Simulation summary

bare Ta(110) slab, surface Ta atom (bonded to 10 Ta, and to B and Cl of the adsorbate; 0.1 Å above the adsorbate-free surface's top heavy atom; Ta-Ta 2.77 to 3.39 Å, Ta-adsorbate B 2.23 Å, Ta-adsorbate Cl 2.54 Å) beside reacted BCl3 (split into BCl (on Ta) and 2 × Cl (on Ta)), areal coverage of 0.81 per square nanometer by r2SCAN ΔSCF on r2SCAN+rVV10 geometries (remark: its lab check passed, but had no case like this; other products may be lower) => BE(Ta 4f7/2) relative to the Fermi edge with single-line experimental calibration 21.84 eV, Ta 4f7/2 BE shift from the substrate signal 0.28 eV, initial-state term of ΔE_B(Ta 4f7/2) relative to the substrate line 0.26 eV, ΔBE_final(Ta 4f7/2) vs. substrate peak 0.02 eV